Calculated properties

compound; case; method; remark; reaction enthalpy at 298 K [eV]
reaction WBr5(g) + 5/2 H2(g) → W(s) + 5 HBr(g); -; CCSD(T) with measured sublimation enthalpies; -; 0.20
the reaction Ru(hfac)2(CO)2(g) + Al(CH3)3(g) → Ru(s) + Al(hfac)(CH3)2(g) + Hhfac(g) + 1/2 C2H4(g) + 2 CO(g); Hhfac: hexafluoroacetylacetone (enol), hfac: hexafluoroacetylacetonate; ωB97M(2) with measured sublimation enthalpies; the same calculation in ωB97M-V missed its lab check; 0.10
reaction Pt(acac)2(g) + 6/5 (CH3)2NNH2(g) → Pt(s) + 6/5 CH3NCH2(g) + 12/5 C2H2(g) + 6/5 HCN(g) + 4 CO(g) + 29/5 H2(g); acac: acetylacetonate; ωB97M(2) with measured sublimation enthalpies; the same calculation in ωB97M-V missed its lab check; 9.54
Ir(CH2CHCH2)3 + CH3OH reaction Ir(CH2CHCH2)3(g) + 3/2 CH3OH(g) → Ir(s) + 3 CH3CHCH2(g) + 3/2 HCHO(g); -; ωB97M-V with measured sublimation enthalpies; this method missed its lab check; -0.57
the reaction Sc(N(CH3)2)3(g) + 3/2 Si2Cl6(g) → ScSi(s) + 2 SiCl4(g) + 3 CH3NCH2(g) + H2(g) + HCl(g); -; CCSD(T) with measured sublimation enthalpies and rev-vdW-DF2's formation energy of the solid; -; 2.82